First-principles data

1. Ta2VCN2 (space group Ama2): r2SCAN volume 11 Å³/atom
2. PbSn$_5$Te$_6$ (space group C2/m, #12): HSE06 volume 33 Å³/atom
3. Nb$_4$Ni (space group Fmmm, #69): r2SCAN volume 16 Å³/atom
4. BeS$_3$Zn$_2$ (space group Imm2, #44), P = 3 GPa: LDA volume 16 Å³/atom